According to r2SCAN, a Si dangling bond (backed by two Si and one Ge, a centre of the Pb family) near the interface of SiO$_{2}$ on strained Si$_{0.5}$Ge$_{0.5}$(001), lattice-matched in-plane to Si (0.9 Å into the Si0.5Ge0.5 from interface 1, total charge 0, reaction: Si• + H2 → Si-H + H) (remark: one path at one site in one model; the released atom ends up bonded, not free; the reactants have a lower arrangement; the same calculation in HSE06 missed its lab check) has a barrier for the forward reaction of 1.08 eV. At the transition-state theory on rev-vdW-DF2//r2SCAN+rVV10 level, the reaction N-[C2H6ClSi]* + Ru(EtCp)2 → N-Ru(EtCp)* + [C2H6ClSi]EtCp (Ru(EtCp)2 = bis(ethylcyclopentadienyl)ruthenium) at a full inhibitor layer of dichlorodimethylsilane (bound by SiMe2Cl2 + H* → SiC2H6Cl* + HCl; 2.6 per nm²), less one molecule per cell, on amorphous Si3N4 with 4.3 NH2 and 4.3 NH per nm² (1.16 nm² cell, gas at 10 Pa) (remark: not checked against measurements; from a constrained structure, not a true saddle; its edge-sharing tetrahedra may be unusually reactive; one patch of a glass that a learned potential made; the final products' energy is unknown; the slab has a lower form; with estimated vibrations) shows a common logarithm of the net per-site reaction rate in s⁻¹ at 150 °C, competition from other reactions ignored of -61.8, a common logarithm of the net per-site reaction rate in s⁻¹ at 250 °C, competition from other reactions ignored of -50.2 and a common logarithm of the net per-site reaction rate in s⁻¹ at 350 °C, competition from other reactions ignored of -42.4. At the HSE06 level, oxygen-site selenium (Se$_{O}$) in m-HfO$_{2}$ (3-fold Hf-coordinated O site, mean distance 2.08 Å, total magnetic moment 0 μB for q = +6 and 1 μB for q = +5, metastable configuration for q = +5) (remark: it has rearranged away from the named sites; one charge is never the lowest (negative U); an unsure charge correction; such values missed their lab check) shows a FWHM at 0 K of the luminescence from electron capture by a centre of charge +6 of 0.48 eV. At the a collision-limit estimate on PBE0-D3(BJ) level, the gas-phase reaction GaH → Ga + H (remark: not checked against measurements) shows a log10 of the upper limit to the high-pressure-limit rate constant (s⁻¹) at 200 °C of -14.0, a log10 of the upper limit to the high-pressure-limit rate constant (s⁻¹) at 300 °C of -8.9 and a log10 of the upper limit to the high-pressure-limit rate constant (s⁻¹) at 400 °C of -5.3. At the transition-state theory on r2SCAN+rVV10 level, tricarbonyl(trimethylenemethane)ruthenium adsorbed on a full inhibitor layer of aniline (bound by aniline → C6H6N* + ½ H2; 2.0 per nm²) on bare W(110) (1.48 nm² cell, gas at 10 Pa) (remark: not checked against measurements; the adsorbed molecule has taken so much charge that it has all but reacted; with estimated vibrations) shows a lg θ$_{eq}$ for molecular adsorption at 250 °C, with no reactions considered of 0.0. At the ωB97M-V/SMD//B3LYP-D4 level, the second TS in the Ge-Sn bond-breaking reaction of the GeSn model cluster GeH$_{2}$(OH)-SnH$_{3}$ with HF$_{2}$⁻(aq) (3 further explicit waters, etchant at 1 mol/L, direct path with no adduct; at this point: Ge-F forms and H transfer) shows an IAO charge on the central Ge atom of 1.22 e, an IAO partial charge of the leaving tin atom of -0.14 e and a WBI(Ge–F, forming) of 0.18. At the r2SCAN + Kubo-Greenwood on PBEsol geometries level, randomly placed interstitial H atoms in RhAl (space group Pm-3m) (11.8 per 100 lattice sites, atoms at rest, averaged over directions) (remark: not checked against measurements) shows a residual resistivity ρ$_{0}$ of 46.4 μΩ-cm and a residual resistivity per unit defect concentration of 3.9 μΩ cm per % of sites. At the scalar-relativistic r2SCAN level, an isolated pair of neutral Ca and Re atoms (lowest electronic state found) shows a HOMO level at 1.3 Å separation of -4.34 eV, a HOMO level at 1.4 Å separation of -3.75 eV, a HOMO level at 1.5 Å separation of -3.22 eV, a HOMO level at 1.6 Å separation of -2.88 eV, a HOMO level at 1.8 Å separation of -3.53 eV and a HOMO level at 2 Å separation of -3.82 eV. According to harmonic transition-state theory on r2SCAN+rVV10//rev-vdW-DF2, CF$_{2}$(ads) → CF(ads) + F(ads) on the Ru(0001) surface (remark: the same calculation in rev-vdW-DF2 missed its lab check on barriers) has a log10 k$_{f}$(200 °C) in s⁻¹ of 11.8, a log10 k$_{f}$(300 °C) in s⁻¹ of 12.0, a log10 k$_{f}$(400 °C) in s⁻¹ of 12.1 and a log10 of the reverse rate coefficient in s⁻¹ per surface site at 300 °C, for unit coverages of the reacting species of -0.6. According to RPBE on r2SCAN+rVV10 geometries, Cu single atom + 21.8° 5/7 tilt GB (N-N bonds) in free-standing h-BN monolayer (remark: not checked against measurements) has an energy barrier for penetration through the sheet from above, measured from the landing site of 1.66 eV and an energy barrier for penetration through the sheet from below, measured from the landing site of 2.06 eV. At the r2SCAN level, an O atom (bonded to 1 In, 1 Ga and 1 Zn; 3.44 Å from the defect) at interstitial H (charge +1; as a hydroxyl; nearest metals Zn at 2.4 Å, Zn at 2.5 Å, In at 2.6 Å, Ga at 2.9 Å and In at 3.0 Å) in amorphous InGaZnO4 (cooled at 3 K/ps) (remark: such values missed their lab check; a learned potential made the glass; includes a lasting rearrangement of the glass) shows an oxygen-17 quadrupolar coupling C_Q of 4.11 MHz and an electric field gradient asymmetry parameter of 0.26. At the r2SCAN-D4//ωB97X-D3(BJ) level, the gas-phase dissociative electron attachment e⁻ + GaH2(NHMe) → GaH(NHMe)⁻ + H (remark: not checked against measurements) shows a thermochemical threshold E$_{th}$(0 K) of 2.19 eV.